{"compound": "CI5NS2", "space_group": "P-1, triclinic", "method": "DFT-LDA", "theoretical bandgap energy [eV]": 1.20}
{"compound": "Sr2NiSeO6", "space_group": "I4/m, tetragonal", "system": "at the lattice parameters of Sr2NiTeO6", "method": "HSE06 hybrid DFT", "theoretical bandgap energy [eV]": 2.19}
{"compound": "Cd5HgSe4Te2", "space_group": "P3m1, trigonal", "method": "HSE06 hybrid DFT", "theoretical bandgap energy [eV]": 0.58}
{"compound": "CuNCO", "space_group": "P21/m, monoclinic", "system": "(001) plane strained biaxially by +1.5%, remaining dimensions unchanged", "method": "TPSSh", "theoretical bandgap energy [eV]": 3.99}
{"compound": "monoclinic Ga2S3", "system": "+2.4% isotropic strain within the (001) plane", "method": "HSE06 hybrid DFT", "theoretical bandgap energy [eV]": 2.95, "experimental value": "unstrained Ga2S3 (Cc): band gap 3.2 eV"}
{"compound": "InAl4P4As", "space_group": "I-4, tetragonal", "system": "at the lattice parameters of GaAl4P4As", "method": "DFT (PBEsol)", "theoretical bandgap energy [eV]": 1.43}
{"compound": "Ga4PAsSb2", "space_group": "Amm2", "system": "at 1 GPa", "method": "HSE06 hybrid DFT", "theoretical bandgap energy [eV]": 0.78}
{"compound": "ZnSe", "space_group": "R3m, rhombohedral", "method": "DSH", "theoretical bandgap energy [eV]": 2.89, "experimental value": "ZnSe (F-43m): band gap 2.6 eV (0 K)"}